First-principles data

At the PBEsol level, Hf2Ag (space group I4/mmm) shows a volume of 19.8 Å3/atom.